Simulation summary

When beryllium at the hafnium position in monoclinic HfO<sub>2</sub> (charge -2, C1 symmetry, local vibrational mode: the highest of 2) is calculated with HSE06 at r2SCAN's lattice (remark: its lab check passed, but had no case like this), the harmonic wavenumber ν̃ is 1015 cm^-1. We ran r2SCAN+rVV10 on the band of the rock of NH2 bonded to Si (one mode per cell) at the reacting site after the step N-H* + SiH3(NiPr2) → N-SiH3* + HNiPr2 on β-Si3N4(0001) with 6.0 NH2 and 6.0 NH per nm² (1.5 nm² cell) (remark: such values missed their lab check in r2SCAN+rVV10; the product may have lower forms; less sure, as it couples to atoms that were held) and found that its band position (harmonic approximation) is 852 cm^-1 and its ν̃_harm with H replaced by ²H is 645 cm^-1. We ran DFT-PBEsol on the band of the Si-Si stretch of Si bonded to two Si (mixed with the motion of the slab's own bonds; one mode per cell) at the reacting site after the step SiH2* → Si* + H2(g) (bridging the two atoms of one dimer (Si and Si)) on otherwise clean Si(001)-(2×1) surface (simulation cell of 2.4 nm²) (remark: the product may have lower forms) and found that its band position (harmonic approximation) is 463 cm^-1. We ran DFT-PBEsol on the band of the Al-F stretch of F bonded to two Al (mixed with the skeletal bend at Al bonded to three F and three O; motion of the slab's own bonds; 20 modes per cell) on fluorinated α-Al2O3(0001), with 15.3 bridging F per nm² (simulation cell of 1.4 nm²) (remark: such values missed their lab check in r2SCAN+rVV10) and found that its intensity-weighted band centre (harmonic) is 636 cm^-1.